| Compound | Symmetry | Case | Method | Root-mean-square displacement of the atoms from their lattice sites [Å] | Largest principal strain against the perfect crystal at equal volume (in any cell, uncertain by up to 2 points) [%] |
|---|---|---|---|---|---|
| cubic Cu | Fm3̄m | chlorine atoms randomly occupying copper lattice sites, 5.8 for every 100 atomic sites of the perfect crystal | PBEsol | 0.16 | 0.8 |